Hf₄RhPd [Cmmm] by BEEF-vdW (remark: doubtful: it includes the strain energy of another functional's geometry) -> formation energy -0.55 eV/atom
YNp₃H₈ [Pm3̄m] by PBEsol -> formation energy -0.22 eV/atom
Ag₂In [Pnma] by LDA (remark: doubtful: it includes the strain energy of another functional's geometry) -> formation energy -0.04 eV/atom
Ba₈Zn₃HgAs₂P₆ [P1] by PBEsol -> formation energy -0.89 eV/atom